Calculated properties

formula, symmetry, system, theory, remark, defect formation energy [eV]
NSr3Zn, No. 221, "neutral nitrogen monovacancy (V_N), 35-atom cell, from the pure elements", DFT-HSE06, doubtful: it includes the strain energy of another functional's geometry, 0.8